DFT results

crystal, system, method, remark, result
bare Ru(0001), "reaction CoCp(CO)2 → C7H4CoO2* + H* (by C-H scission; CoCp(CO)2 = dicarbonyl(cyclopentadienyl)cobalt) at a full inhibitor layer of butanethiol (bound by BuSH → C4H9S* + ½ H2; 5.7 per nm²), 1.57 nm² cell", rev-vdW-DF2//r2SCAN+rVV10, "not checked against measurements; the inhibitors move aside, over an unknown barrier", reaction energy from the separated reactants to the adsorbed products 2.25 eV
Mo(110) with 3.6 Cl/nm² on the terrace, "etch step *MoOCl2 + *Cl → MoOCl3(g) (the Mo is an adatom, and takes Cl from the terrace), surface area of 1.12 nm² per cell", RPBE//r2SCAN+rVV10, not checked against measurements; the open-shell product is less sure, net reaction energy after product desorption 3.39 eV